DFT results

With rigid-ion Morse (force field), we obtain for TiSi2O6 (C2) (+3.6% shear deformation between [001] and [010]) an elastic strain energy of 1.673 meV/atom and a τ of 1.042 GPa. Calculations on Ga2SnTe (I-42d) (+3% strain along the [100] axis, no transverse cell relaxation) with PBEsol yield an elastic strain energy of 4.865 meV/atom and a σ_uniaxial (tensile > 0) of 1.855 GPa.